Calculated properties

* Sc3AlO6 (R3), on the lattice of Ga3AlO6: GGA-PBE calculated energy band gap 4.70 eV
* CoNi2Si6 (P-3m1): LDA (remark: doubtful: it includes the strain energy of another functional's geometry) formation energy per atom -0.53 eV/atom